Simulation summary

1. FHfS2Tl(010) slab (P2_1/m, #11), 7.3 Å film: r²SCAN IP 6.1 eV
2. ZrI2, neutral Zr vacancy in a sheet, 36-atom cell: r²SCAN IP 4.2 eV